Simulation summary

* ordered In0.4Ga0.6As (R3m): MACE-MPA-0 (machine-learned potential) formation enthalpy -0.3 eV atom⁻¹